{"compound": "NbAs2", "space_group": "Pa-3", "method": "r2SCAN", "density of states within about 0.4 eV of the Fermi level [states/eV per atom]": 1.101}
{"compound": "In3B5N8", "space_group": "No. 156", "method": "LDA", "density of states within about 0.4 eV of the Fermi level [states/eV per atom]": 0.251}
{"compound": "Cu3GeO4", "space_group": "No. 12", "system": "at the lattice parameters of Sn3GeO4", "method": "rev-vdW-DF2", "density of states within about 0.4 eV of the Fermi level [states/eV per atom]": 0.396}
{"compound": "RuCo3", "space_group": "No. 187", "system": "20 GPa", "method": "LAK", "density of states within about 0.4 eV of the Fermi level [states/eV per atom]": 0.741, "largest spin moment on one atom [μB]": 1.813}
{"compound": "La2YTi3O9", "space_group": "No. 164", "system": "4 GPa", "method": "vdW-DF", "density of states within about 0.4 eV of the Fermi level [states/eV per atom]": 0.425}
{"compound": "lautite (CuAsS)", "space_group": "No. 62", "method": "LDA", "density of states within about 0.4 eV of the Fermi level [states/eV per atom]": 0.105}
{"compound": "HfZr2WF12", "space_group": "R-3m", "system": "+1.5% uniaxial strain along [1-100]", "method": "LDA", "density of states within about 0.4 eV of the Fermi level [states/eV per atom]": 0.511, "energy relative to the unstrained cell [meV/atom]": 0.455, "uniaxial stress, positive in tension [GPa]": 0.625}
{"compound": "Nb2WMoS8", "space_group": "Cm", "system": "-4.5% uniaxial strain along [001]", "method": "PBE+D3(BJ)", "remark": "doubtful", "density of states within about 0.4 eV of the Fermi level [states/eV per atom]": 0.450}